Formula	Symmetry	Case	Theory	Remark	Result	expt.
CoSO4	Cmcm	+2.4% biaxial strain in the (100) plane	SevenNet-0 (machine-learned potential)	-	energy difference ΔE with respect to the unstrained lattice 3.241 meV/atom; mean in-plane normal stress in the tension-positive convention 1.879 GPa	-
bromargyrite (AgBr)	-	-	GW (G0W0@LDA)	-	computed bandgap energy 2.0 eV	band gap = 2.8 eV (probably from optical gap)
SnPt3S8	-	sheet	DFT-PBEsol	-	ionisation energy 6.1 eV	-
TaNbCN	Pmm2	+2.4% biaxial strain in the (010) plane, other dimensions held	PET-OMat-S (machine-learned potential)	without LO-TO splitting	highest Γ-point phonon frequency 575 cm⁻¹	-